According to r2SCAN, Sr2IrPd3Sn4 [P-4m2] has a colour CIELAB (L*) of 81, a colour CIELAB (a*) of 2, a colour CIELAB (b*) of 12 and a colour CIELAB (C*) of 12.
At the r2SCAN level, PdSnTm [P-62m] shows a colour CIELAB (L*) of 75, a colour CIELAB (a*) of 5, a colour CIELAB (b*) of 7 and a colour CIELAB (C*) of 9.
At the r2SCAN level, Ag2In2Mg [Pmmn] shows a colour CIELAB (L*) of 86, a colour CIELAB (a*) of -1, a colour CIELAB (b*) of -4 and a colour CIELAB (C*) of 5.
According to r²SCAN+U, Ca2Fe2O7 [Fd-3m] has a colour CIELAB (L*) of 69, a colour CIELAB (a*) of 4, a colour CIELAB (b*) of -2 and a colour CIELAB (C*) of 5.
At the r2SCAN level, half-Heusler CoMnSb [F-43m] shows a colour CIELAB (L*) of 75, a colour CIELAB (a*) of -4, a colour CIELAB (b*) of 2 and a colour CIELAB (C*) of 5.
According to r2SCAN, Cs2AlU3O12 [R-3m] has a colour CIELAB (L*) of 42, a colour CIELAB (a*) of 0.00, a colour CIELAB (b*) of -10 and a colour CIELAB (C*) of 10.
At the r²SCAN+U+rVV10 level, BrNiO [P4/nmm] shows a colour CIELAB (L*) of 86, a colour CIELAB (a*) of 0.00, a colour CIELAB (b*) of 2 and a colour CIELAB (C*) of 2.
According to r2SCAN, MnV8 [I4/mmm] has a colour CIELAB (L*) of 80, a colour CIELAB (a*) of -1, a colour CIELAB (b*) of 3 and a colour CIELAB (C*) of 3.
According to r2SCAN, Ag3InSr2Zn4 [P-4m2] has a colour CIELAB (L*) of 90, a colour CIELAB (a*) of -2, a colour CIELAB (b*) of 7 and a colour CIELAB (C*) of 7.
At the r2SCAN level, AlPdV6 [Pm-3] shows a colour CIELAB (L*) of 83, a colour CIELAB (a*) of 1, a colour CIELAB (b*) of 3 and a colour CIELAB (C*) of 3.
According to r2SCAN, Ca2AuGa7 [P4mm] has a colour CIELAB (L*) of 82, a colour CIELAB (a*) of 2, a colour CIELAB (b*) of -1 and a colour CIELAB (C*) of 2.
At the r2SCAN level, AuLaSrZn [F-43m] shows a colour CIELAB (L*) of 84, a colour CIELAB (a*) of -6, a colour CIELAB (b*) of 12 and a colour CIELAB (C*) of 13.